Calculated properties

formula & space group & system & theory & remark & result \\
\hline
BaCaCu$_{2}$Si$_{2}$ & P-3m1, trigonal & - & DFT (r2SCAN) & - & lattice constant a 4.102 Å; lattice constant c 9.280 Å; density 4.429 g/cm³; mean distance to the nearest neighbour 2.679 Å; shortest distance between two atoms 2.369 Å \\
MgTi$_{4}$S$_{8}$ & R-3m, rhombohedral & - & DFT (r2SCAN) & - & lattice constant a 6.846 Å; lattice constant c 18.47 Å \\
rhombohedral moly disulfide & - & vanadium at the molybdenum position, site fraction 1/12 & r2SCAN+D3(BJ) & - & lattice constant a 3.178 Å; lattice constant c 18.13 Å; mean distance from the doped site to its 6 nearest neighbours 2.346 Å; change in volume per atom -1.268 % \\
Ga5Al2PAs6 & I-4m2 & Te substituting for As (site 2 of 3), 1 in 12 & DFT (r2SCAN) & - & lattice constant a 4.025 Å; lattice constant c 39.81 Å; mean distance from the doped site to its 4 nearest neighbours 2.688 Å; change in volume per atom 2.694 % \\
magnesium boronitride & P4/mmm, tetragonal & Mn$_\text{B}$ defect, site fraction 1/8 & DFT (r2SCAN) & - & lattice constant a 3.093 Å; lattice constant c 7.850 Å; mean distance from the doped site to its 2 nearest neighbours 1.703 Å; change in volume per atom 0.618 % \\
LiAgGa$_{2}$S$_{4}$ & I-42m, tetragonal & Zn$_\text{Ga}$ defect, site fraction 1/8 & DFT (r2SCAN) & - & lattice constant a 5.261 Å; lattice constant c 11.87 Å; mean distance from the doped site to its 4 nearest neighbours 2.327 Å; change in volume per atom -0.100 % \\
CrPd$_{5}$Au$_{6}$ & Immm, orthorhombic & - & DFT (r2SCAN) & not the ground state & lattice constant a 4.035 Å; lattice constant b 7.973 Å; lattice constant c 12.07 Å; density 15.11 g/cm³; mean distance to the nearest neighbour 2.811 Å; shortest distance between two atoms 2.798 Å \\
Hf$_{3}$TaRu$_{2}$ & P4/mmm, tetragonal & W$_\text{Hf}$ defect (13-fold site), site fraction 1/12 & DFT (r2SCAN) & - & lattice constant a 3.227 Å; lattice constant c 10.15 Å; mean distance from the doped site to its 13 nearest neighbours 2.985 Å; change in volume per atom -1.333 % \\
TaMoN & Cm & - & DFT (PBEsol) & - & lattice constant a 5.098 Å; lattice constant b 2.935 Å; lattice constant c 5.281 Å \\
K5AuBi2 & R-3m & Rb substituting for K (next to 6 Bi and 8 K), 1 in 20 & hybrid DFT (HSE06) & - & lattice constant a 6.072 Å; lattice constant c 29.59 Å; mean distance from the doped site to its 14 nearest neighbours 3.978 Å; change in volume per atom 0.490 % \\
M-type lutetium orthotantalate & C2/c, monoclinic & - & DFT (r2SCAN) & - & lattice constant a 6.933 Å; lattice constant b 10.85 Å; lattice constant c 5.036 Å \\
CaMgPt2Al & I-4m2 & - & DFT (r2SCAN) & - & lattice constant a 4.113 Å; lattice constant c 11.51 Å; density 8.217 g/cm³; mean distance to the nearest neighbour 2.700 Å; shortest distance between two atoms 2.577 Å \\
CdHg$_{3}$BeSTe$_{4}$ & Pm, monoclinic & - & DFT (r2SCAN) & doubtful: the k-mesh, or the interpolation on it, may be too coarse & lattice constant a 7.632 Å; lattice constant c 18.40 Å; β of the conventional cell 97.79 ° \\
CuAl$_{4}$ & I4/mmm, tetragonal & Ge$_\text{Al}$ defect (next to 8 Al and 4 Cu), Ge doping level: 25% & DFT (r2SCAN) & - & lattice constant a 2.833 Å; lattice constant c 19.07 Å; mean distance from the doped site to its 12 nearest neighbours 2.812 Å; change in volume per atom 3.585 % \\
NiSn2 & Pnma & - & DFT (r2SCAN) & - & lattice constant a 5.056 Å; lattice constant b 4.071 Å; lattice constant c 11.70 Å; density 8.170 g/cm³; mean distance to the nearest neighbour 2.601 Å; shortest distance between two atoms 2.577 Å \\
BaCuO$_{6}$I & P312, trigonal & S$_\text{O}$ defect, S doping level: 16.7% & DFT (r2SCAN) & - & lattice constant a 5.329 Å; lattice constant c 5.984 Å; mean distance from the doped site to its 2 nearest neighbours 2.353 Å; change in volume per atom 9.411 % \\